Computed values

Compound & Space group & System & Method & Hf–C nearest-neighbour bond length for charge +1 [Å] & Distance of the Hf atom from the lattice site, charge +1 [Å] & Hf–Si nearest-neighbour bond length for charge 0 [Å] & Distance of the Hf atom from the lattice site, charge 0 [Å] \\
\hline
3C-carborundum & F$\bar{4}$3m, no. 216 & Hf substituting for C & HSE06 & 2.26 & 1.15 & 2.34 & 1.03 \\